First-principles data

crystal, space group, method, remark, result
CrCs4GeBr12, R-3m, MACE-MPA-0 (machine-learned potential), -, shear modulus (Hill average) 4.62 GPa; Young's modulus (Hill average) 11.82 GPa; elastic constant C11 16.14 GPa; elastic constant C12 6.49 GPa; elastic constant C13 4.96 GPa; elastic constant C33 15.03 GPa
AlSI, P21/m, PBEsol+D3, doubtful: it relaxed to a cell whose proportions differ from the given one's by over 8%, shear modulus (Hill average) 13.77 GPa; Young's modulus (Hill average) 34.00 GPa; Poisson's ratio (Hill average) 0.234
MgGeS3, C2/c, MACE-MPA-0 (machine-learned potential), -, shear modulus (Hill average) 22.89 GPa; Young's modulus (Hill average) 58.89 GPa; Poisson's ratio (Hill average) 0.286; longitudinal speed of sound in a polycrystal 5.049 km/s; transverse speed of sound in a polycrystal 2.762 km/s; elastic Debye temperature 330.4 K
In3PAs2, Immm, MACE-MPA-0 (machine-learned potential), -, shear modulus (Hill average) 29.51 GPa; Young's modulus (Hill average) 77.36 GPa; Poisson's ratio (Hill average) 0.311; longitudinal speed of sound in a polycrystal 4.087 km/s; transverse speed of sound in a polycrystal 2.141 km/s; elastic Debye temperature 252.2 K
Ni4Pt2CoFe, P-4m2, PET-OMat-S (machine-learned potential), -, shear modulus (Hill average) 92.91 GPa; Young's modulus (Hill average) 219.3 GPa; elastic constant C11 185.8 GPa; elastic constant C12 73.09 GPa; elastic constant C13 75.00 GPa; elastic constant C33 213.1 GPa
Pt4Pd5, C2/m, PET-OMAD-S (machine-learned potential), -, shear modulus (Hill average) 48.62 GPa; Young's modulus (Hill average) 136.5 GPa; Poisson's ratio (Hill average) 0.403; longitudinal speed of sound in a polycrystal 4.265 km/s; transverse speed of sound in a polycrystal 1.717 km/s; elastic Debye temperature 236.4 K
GaCuPtSc, F-43m, PET-OMat-S (machine-learned potential), -, shear modulus (Hill average) 9.53 GPa; Young's modulus (Hill average) 27.90 GPa; elastic constant C11 130.3 GPa; elastic constant C12 125.3 GPa; elastic constant C44 21.42 GPa; Poisson's ratio (Hill average) 0.463
PdCuRu10, P-6m2, MACE-MPA-0 (machine-learned potential), -, shear modulus (Hill average) 154.0 GPa; Young's modulus (Hill average) 392.5 GPa; elastic constant C11 552.3 GPa; elastic constant C12 180.6 GPa; elastic constant C13 166.6 GPa; elastic constant C33 485.8 GPa
K2YBiS4, P2/m, PET-OMAD-S (machine-learned potential), -, shear modulus (Hill average) 26.30 GPa; Young's modulus (Hill average) 65.40 GPa; Poisson's ratio (Hill average) 0.243; longitudinal speed of sound in a polycrystal 4.369 km/s; transverse speed of sound in a polycrystal 2.545 km/s; elastic Debye temperature 284.5 K
Hf4TeSe3, P1, PET-MAD-S 1.6 (machine-learned potential), -, shear modulus (Hill average) 56.05 GPa; Young's modulus (Hill average) 145.3 GPa; highest zone-centre vibration of the computed cell 222.2 cm⁻¹; energy relative to the C2 order -5.744 meV/atom; Poisson's ratio (Hill average) 0.297; longitudinal speed of sound in a polycrystal 4.204 km/s
PtMo5Nb6, Immm, PET-OMat-S (machine-learned potential), -, shear modulus (Hill average) 78.73 GPa; Young's modulus (Hill average) 210.3 GPa; Poisson's ratio (Hill average) 0.336; longitudinal speed of sound in a polycrystal 5.620 km/s; transverse speed of sound in a polycrystal 2.795 km/s; elastic Debye temperature 363.7 K
Co3Pd5, Pmm2, SevenNet-0 (machine-learned potential), -, shear modulus (Hill average) 48.70 GPa; Young's modulus (Hill average) 133.1 GPa; Poisson's ratio (Hill average) 0.367; longitudinal speed of sound in a polycrystal 4.700 km/s; transverse speed of sound in a polycrystal 2.157 km/s; elastic Debye temperature 299.8 K
AlAuS2, P4_2/m, PET-OMat-S (machine-learned potential), -, shear modulus (Hill average) 6.47 GPa; Young's modulus (Hill average) 14.87 GPa; elastic constant C11 11.81 GPa; elastic constant C12 -3.43 GPa; elastic constant C13 4.27 GPa; elastic constant C33 55.96 GPa
BAl3As2P2, Pm, PBEsol, -, shear modulus (Hill average) 51.36 GPa; Young's modulus (Hill average) 129.2 GPa; Poisson's ratio (Hill average) 0.258; Vickers hardness (empirical estimate) 7.756 GPa; longitudinal speed of sound in a polycrystal 6.901 km/s
Co3AuNi4, Cm, EAM (force field), -, shear modulus (Hill average) 57.75 GPa; Young's modulus (Hill average) 155.1 GPa; Poisson's ratio (Hill average) 0.343; longitudinal speed of sound in a polycrystal 4.754 km/s; transverse speed of sound in a polycrystal 2.323 km/s; elastic Debye temperature 341.2 K
Ta7Ge, Pm-3, PET-OMat-S (machine-learned potential), -, shear modulus (Hill average) 64.66 GPa; Young's modulus (Hill average) 173.5 GPa; elastic constant C11 286.8 GPa; elastic constant C12 130.5 GPa; elastic constant C44 56.95 GPa; Poisson's ratio (Hill average) 0.342
NiPt3Fe4, Pmmm, EAM (force field), -, shear modulus (Hill average) 46.86 GPa; Young's modulus (Hill average) 129.6 GPa; Poisson's ratio (Hill average) 0.383; longitudinal speed of sound in a polycrystal 4.104 km/s; transverse speed of sound in a polycrystal 1.788 km/s; elastic Debye temperature 260.6 K
C12H24N2Te2, P-1, rVV10, -, shear modulus (Hill average) 3.84 GPa; Young's modulus (Hill average) 10.32 GPa; Poisson's ratio (Hill average) 0.344
Cu2In2SnSb, R3m, PBEsol, -, shear modulus (Hill average) 19.86 GPa; Young's modulus (Hill average) 54.66 GPa; elastic constant C11 101.3 GPa; elastic constant C12 57.25 GPa; elastic constant C13 63.12 GPa; elastic constant C33 92.81 GPa
CuAg2VS3Se, Cm, PET-OMAD-S (machine-learned potential), -, shear modulus (Hill average) 15.39 GPa; Young's modulus (Hill average) 39.58 GPa; Poisson's ratio (Hill average) 0.286; longitudinal speed of sound in a polycrystal 3.384 km/s; transverse speed of sound in a polycrystal 1.852 km/s; elastic Debye temperature 215.0 K
Pd2CoMo, P4/mmm, MACE-MPA-0 (machine-learned potential), -, shear modulus (Hill average) 105.1 GPa; Young's modulus (Hill average) 270.4 GPa; elastic constant C11 322.6 GPa; elastic constant C12 165.1 GPa; elastic constant C13 149.1 GPa; elastic constant C33 326.0 GPa
Ba6SiGeO2, P4/mmm, SevenNet-l3i5 (machine-learned potential), -, shear modulus (Hill average) 15.94 GPa; Young's modulus (Hill average) 42.05 GPa; elastic constant C11 62.84 GPa; elastic constant C12 26.57 GPa; elastic constant C13 26.64 GPa; elastic constant C33 63.07 GPa
PbGe4O9, C2, PBEsol, -, shear modulus (Hill average) 44.14 GPa; Young's modulus (Hill average) 117.2 GPa; Poisson's ratio (Hill average) 0.328; longitudinal speed of sound in a polycrystal 5.378 km/s; transverse speed of sound in a polycrystal 2.719 km/s
Sn3Ni2, P-3m1, PET-OMat-S (machine-learned potential), -, shear modulus (Hill average) 10.24 GPa; Young's modulus (Hill average) 29.45 GPa; elastic constant C11 121.5 GPa; elastic constant C12 72.30 GPa; elastic constant C13 69.92 GPa; elastic constant C33 77.56 GPa